DFT results

* gaseous VOCl2, name: dichlorooxovanadium: ωB97M-V without VV10//ωB97X-D3(BJ) molecular dipole moment 0.19 D
* gas-phase dissociation Hf(NH2)(NMe2)⁻ → Hf(NH2) + NMe2⁻: ωB97M-V//ωB97X-D3(BJ) (remark: not checked against measurements; more diffuse functions might bind the anion more) dissociation energy at 0 K 3.42 eV
* polar orthorhombic (Pca21) Hf0.5Zr0.5O2 with In on 18.8% of the cation sites and compensating vacancies on 4.69% of the O sites, σ = 0, Hf13Zr13In6O61 SQS (one configuration), monodomain, direction 1 = longest axis, direction 3 = +P defined from the fluorite structure: LDA (remark: not checked against measurements; the polar phase is strongly distorted; a more distorted form of the stress-free polar phase is lower) piezoelectric tensor element e33 -0.36 C/m², piezoelectric tensor element e31 0.28 C/m², piezoelectric tensor element e32 -0.73 C/m², piezoelectric tensor element e15 0.10 C/m², piezoelectric tensor element e24 0.82 C/m²
* the gas-phase dissociation BOF → BF + O: PBE0-D3(BJ)//ωB97X-D3(BJ) (remark: not checked against measurements) energy required to break the bond at T = 0 K 7.45 eV